Calculated properties

[r2SCAN+rVV10] LuPd2Ge2 (I4/mmm, no. 139): theoretical density = 10.10 g cm⁻³, formation energy with respect to competing phases = 36 meV atom⁻¹, cohesive energy = 5.07 eV atom⁻¹, density of states at the Fermi level = 0.46 per eV per atom
[GGA-PBE] LaRuPO (P4/nmm, no. 129): V/N = 18 Å³/atom
[r²SCAN] Cs2Li3InO4 (Ccce): V/N = 16 Å³/atom
[r²SCAN] Cu2SO4 (Fddd, no. 70): total magnetic moment per atom = 0.0 μB per atom
[HSE] F/Si(111) at +2% strain: ionization potential = 6.93 eV, E_vac − E_CBM = 5.94 eV
[r²SCAN] B1 VC: E_form = -0.5 eV atom⁻¹ [experimental value: formation enthalpy -105.1 kJ/mol (B1, 298 K)]
[r2SCAN+rVV10] ordered BeTe0.5Se0.5 (P-4m2, no. 115), (1 1 2)-oriented surface: semilocal ionization energy = 5.53 eV, χ (semilocal DFT) = 3.42 eV
[GGA-PBEsol] AlGa3Sb4 strained by +0% and capped with Al3InAsSb3, cation layer first: absolute strain in the barrier layer = 0.117 %
[HSE (33% exact exchange) defect energies in mass action] GaAs with 45% GaSb, doped with 10^19.62 cm⁻³ Be, grown at 700 °C with anion share 0.59 (remark: in holes, at the solubility limit): log10 of the doping limit per cubic centimeter = 19.89
[r²SCAN] PdRhTe2 (Pmma, no. 51): calculated band gap = 0.0 eV
[r²SCAN] ordered Na2W0.625Mo0.375O4 (P-43m, no. 215): theoretical density = 4.63 g cm⁻³, formation energy with respect to competing phases = 0 meV atom⁻¹, cohesive energy = 5.25 eV atom⁻¹
[r2SCAN+rVV10] HgSnCl6 (P312, no. 149), (0001)-oriented surface: surface formation energy = 0.2 J/m²
[r2SCAN+rVV10] KLaRuSi (P4/nmm, no. 129): theoretical density = 3.81 g cm⁻³, formation energy with respect to competing phases = 68 meV atom⁻¹, cohesive energy = 4.73 eV atom⁻¹, density of states at the Fermi level = 0.59 per eV per atom
[r2SCAN+rVV10] 2H-YCuO2 (P63/mmc): E_form = -2.6 eV atom⁻¹
[r²SCAN] V3B4As (P-6m2, no. 187): total magnetic moment per atom = 0.0 μB per atom
[VASP (PBEsol with hybrid band edges)] CuI with 10^18.3 lithium dopant atoms per cubic centimetre, synthesized at 350 °C with the anion share set to 0.6: log₁₀(p/cm⁻³) = 18.92, log10 of the compensating charge concentration in cm⁻³ = 18.26